MnFeCoPt intermetallic in #216, (211)-oriented surface / DFT-r2SCAN / specific surface energy 2.2 J/m2
Hf$_6$PtAlSb (hafnium platinum aluminum antimonide) in #174, partner: Mg(0001) / r2SCAN+rVV10 / DFT (r2SCAN+rVV10) work of adhesion to the magnesium (0001) surface 2.33 J/m2 / r2SCAN+rVV10 wetting ratio with Mg(0001) 1.64
bilayer AgC$_2$S$_2$O$_6$F$_6$ / r2SCAN+rVV10 / work of adhesion 0.160 J/m2 / interlayer shear force constant per unit area 9.98 GPa/nm / z$_{min}$(upper-layer nuclei) − z$_{max}$(lower-layer nuclei) 2.24 angstrom
YHf8Al3 in P4/mmm / DFT-r2SCAN / incompressibility 101 GPa
Im-3m Cr(100) on Fm-3m LiH(100) / r2SCAN+rVV10 (remark: this method failed a lab check: work of separation) / interfacial work of separation 0.843 J/m2
Os in Cu / DFT-r2SCAN / stacking-fault energy slope 1.44 mJ/m² per at.% / stacking fault energy (SFE) of the pure host 51.1 mJ/m² / volume change per solute atom 3.76 Å3
MgAl$_2$O$_4$(110) covered by Mo(110) / r2SCAN+rVV10 (remark: this method failed a lab check: work of separation) / interfacial work of separation 1.81 J/m2
VW2Co in P4/mmm / DFT-PBEsol / mean atomic volume 14 A^3/atom
film of Fe(110) on B$_6$As(01-12) / r2SCAN+rVV10 with HSE06 band edges (remark: this method failed a lab check: a barrier's change between two metals on one substrate) / n-type Schottky barrier 1.30 eV / p-type Schottky barrier 2.09 eV
BiOI(001)/NaBr(100) interface / r2SCAN+rVV10 with HSE06 band edges / valence band discontinuity ΔE$_v$ (positive if higher in BiOI) -0.0351 eV / conduction band discontinuity ΔE$_c$ (positive if higher in BiOI) -3.36 eV
Ge(110) covered by LiF(100), lattice match 2 / r2SCAN+rVV10 / interfacial work of separation 0.196 J/m2 / shortest film–substrate distance 3.06 angstrom / potential step due to the interface dipole -0.319 eV
CdBr$_2$(0001) [4H polytype]/InSiTe$_3$(0001) interface / r2SCAN+rVV10 with HSE06 band edges / valence band discontinuity ΔE$_v$ (positive if higher in CdBr$_2$) -2.43 eV / conduction band discontinuity ΔE$_c$ (positive if higher in CdBr$_2$) 0.583 eV